r2SCAN predicts that V3Cr6Mo3Ge4 (space group P1, triclinic) has a mean distance from V to its 14 nearest neighbours of 2.726 Å.
PBEsol predicts that Nb5VCr2 (space group C2, monoclinic) has a mean distance from V to its 14 nearest neighbours of 2.894 Å and a mean distance from Nb to its 14 nearest neighbours of 2.901 Å.
r2SCAN gives Li6TaNb4VCo6Al6 (space group P1, triclinic) a mean distance from V to its 14 nearest neighbours of 2.712 Å.
PBEsol gives MnVFe16Pd6 (space group Fmmm) (remark: doubtful) a mean distance from V to its 14 nearest neighbours of 2.744 Å.
r2SCAN predicts that Zr2TaVNb12 (space group Imm2) has a mean distance from V to its 14 nearest neighbours of 3.042 Å.